Simulation summary

Calculations on Ho5Sb3(0001) (space group No. 193) (outermost layer Ho3Sb3, subsurface 2 Ho) with r²SCAN+rVV10 yield an E_vac − EF of 3.7 eV. Calculations on Ca4PdO6 (space group R-3c) with r2SCAN yield a computed smallest direct gap of 2.25 eV. Calculations on BaTaF7(100) (space group No. 205) (outermost layer F, subsurface F, F (out of TaF), F, Ta (out of TaF) and F) with r2SCAN yield a surface energy of 0.5 J/m2. With r2SCAN, we obtain for the (10-10) surface of Y3Zr3CuTe2 (space group P-62m) (ending in Y over Te) a displacement of surface yttrium atoms away from the middle of the slab of -0.18 angstrom. With HSE06, we obtain for a nitrogen–carbon defect pair (N_O–C_O) in monoclinic zirconia (space group No. 14) (remark: C_O–N_O(+7) may not be converged; a level of C_O–N_O may be missing; shallow levels aren't counted) a highest charge state in which the defect is stable of 7 e. With r²SCAN+rVV10, we obtain for K3SmAs2S8(110) (space group No. 15) (outermost layer a half layer of K, subsurface As, from the bulk band edges) (remark: 4f levels left out) an electron affinity χ of 3.8 eV. Calculations on Sc3Se4(201) (space group No. 65) (outermost layer Sc3Se4, subsurface Sc3Se4) with r2SCAN yield an E_vac − EF of 3.8 eV. With r²SCAN+rVV10 with HSE06 band edges, we obtain for a missing molybdenum atom in molybdenum sulfide selenide (MoSeS) (space group No. 187) (Wyckoff position 1d (1/3, 2/3, 0.5)) a (+1/0) defect level above the top of the valence band of 0.29 eV, a (+1/0) defect level below the bottom of the conduction band of 0.70 eV, a (0/−1) defect level above the top of the valence band of 0.79 eV and a (0/−1) defect level below the bottom of the conduction band of 0.20 eV. With r²SCAN+U, we obtain for TiTa3O6(21-34) (space group No. 148) (outermost layer TiO2 (out of TiTa3O6), subsurface TaO2 (out of TiTa3O6), TiTa2O4 (out of TiTa3O6), Ta3O4 (out of TiTa3O6) and TiTa3O6, from the bulk band edges) an ionisation energy of 3.9 eV. With r²SCAN+rVV10, we obtain for the (10-1) surface of Cs2HgI4 (space group P21/m) (ending in Cs over I) a displacement of surface cesium atoms away from the middle of the slab of -0.18 angstrom. With r2SCAN, we obtain for the (01-12) surface of Ni3Pb2S2 (space group R-3m) (ending in half a plane of NiPb2 over S) an E_vac − EF of 4.0 eV. With r2SCAN, we obtain for the (010) surface of monoclinic Ga2S3 (space group Cc) (ending in Ga over GaS3) a half the trace of the surface stress tensor (tensile positive) of -0.2 N/m. Calculations on KTe3O6F(01-12) (space group No. 148) (outermost layer Te, subsurface O, from the bulk band edges) with HSE06 yield an ionisation energy of 7.2 eV. Calculations on a missing osmium atom in LiMg4Os2H13 (space group No. 194) with r²SCAN with HSE06 band edges (remark: further charges may be stable) yield a (+2/0) defect level above the top of the valence band of 2.48 eV, a (+2/0) defect level below the bottom of the conduction band of 2.11 eV, a (0/−2) defect level above the top of the valence band of 3.35 eV and a (0/−2) defect level below the bottom of the conduction band of 1.23 eV. Calculations on RbLaF4(001) (space group No. 62) (outermost layer Rb, subsurface F) with r2SCAN yield an occupied surface-state energy referenced to the valence band top of 0.18 eV and a half the trace of the surface stress tensor (tensile positive) of 0.1 N/m. With r²SCAN+rVV10, we obtain for Ba2GaBiP(001) (space group No. 11) (outermost layer Ba, subsurface Bi) an E_vac − EF of 1.9 eV. With r²SCAN+rVV10, we obtain for InSnTe3 (space group No. 12) an energy per unit area required to peel a layer from the bulk of 21.7 meV/Å^2, an energy of exfoliation of 63 meV/atom, a single-layer electronic density of states at the Fermi energy of 0.23 per eV per atom, a monolayer WF of 5.11 eV and a layer thickness between outermost atomic planes of 9.21 angstrom. With r²SCAN+rVV10, we obtain for SrYAgTe3(011) (space group No. 63) (outermost layer Ag, subsurface Te, from the bulk band edges) an electron affinity χ of 4.2 eV. Calculations on an oxygen divacancy (v_O–v_O) in wurtzite beryllium oxide with r2SCAN (remark: v_O–v_O(-4) may not be converged) yield a pair binding energy ((v_O-v_O)′′′′ formed from v_O′′ + v_O′′, energy cost of separating the pair) of 0.78 eV. Calculations on a copper interstitial defect in In3PO4 (space group No. 173) with r²SCAN with HSE06 band edges yield a number of unpaired spins in charge state +1 of 0.00 and a number of unpaired spins in charge state 0 of 1. Calculations on SrLa2O4(100) (space group No. 227) (outermost layer a half layer of Sr, subsurface 2 O, from the bulk band edges) with HSE06 yield an electron affinity χ of 0.2 eV. Calculations on an arsenic substitutional on sulfur in strontium trisulfide (SrS3) (space group No. 41) (4a site (0, 0, 0.46), most favorable growth conditions for the defect) with r²SCAN+rVV10 with HSE06 band edges (remark: further charges may be stable) yield a midgap formation energy of 0.61 eV. Calculations on Ca vacancy in CaGa2P2 (space group P63/mmc) (in the growth that favours it most) with r²SCAN with HSE06 band edges (remark: further charges may be stable) yield an energy of formation for net charge -2 with the electron chemical potential at the VBM of 0.72 eV. With r²SCAN+U+rVV10, we obtain for ferric chloride (FeCl3) (space group No. 148) an energy per unit area required to peel a layer from the bulk of 12.6 meV/Å^2, an energy of exfoliation of 50 meV/atom, a monolayer IP of 8.04 eV and a 1L electron affinity of 5.87 eV.